[DFT (r2SCAN)] ScHfGe₄(010) slab in Amm2, 3.8 Å slab: surface energy γ = 1.39 J/m2
[DFT (LDA)] Ag₈Sn(001) slab in I4/mmm, 4.1 Å slab (remark: doubtful): near-Fermi-level density of states (DOS, window half-width ≈ 0.2 eV) = 0.347 states/eV per atom
[DFT-PBEsol] ZrRhAs in F-43m, neutral Zr-on-Rh antisite, 24-atom cell: total magnetization of the cell = 3.074 Bohr magnetons, largest on-site spin moment = 0.726 Bohr magnetons
[DFT-PBEsol] VPt3Zn2 in P4/mmm: volume = 13.9 A^3/atom
[DFT-PBEsol] Ba₂Y₂O₅ in C2/m: Hill shear modulus = 44.00 GPa, Young's modulus E in the Hill approximation = 116.3 GPa, VRH Poisson's ratio = 0.322, longitudinal sound speed in the polycrystalline material = 5.391 km/s, shear sound speed (polycrystalline) = 2.764 km/s, elastic-constant Debye temperature T_D = 358.1 K
[DFT (r2SCAN)] tungsten digermanide(101) slab in I4/mmm, 12.3 Å slab: near-Fermi-level density of states (DOS, window half-width ≈ 0.2 eV) = 0.383 states/eV per atom
[SevenNet-l3i5 (machine-learned potential)] Cs₃F₂Cl(101̄0) slab in P3̄m1, 3.8 Å slab: surface energy γ = 0.21 J/m2
[DFT-PBEsol] TiIrCo in P63/mmc: volume = 12.8 A^3/atom
[hybrid DFT (HSE06)] strontium carbonate(110) slab in Ama2, 5.4 Å slab: surface energy γ = 0.42 J/m2
[DFT (LDA)] In₅Ga₂Sb₇ in F222: near-Fermi-level density of states (DOS, window half-width ≈ 0.4 eV) = 0.436 states/eV per atom
[PET-OMAD-S (machine-learned potential)] Mg₄TiPt₅(110) slab in P4/mmm, 8.3 Å slab: surface energy γ = 1.54 J/m2
[DFT (LDA)] Ti₂CN in P1̄, neutral C vacancy (site 1 of 2), simulation box of 24 atoms: near-Fermi-level density of states (DOS, window half-width ≈ 0.4 eV) = 0.352 states/eV per atom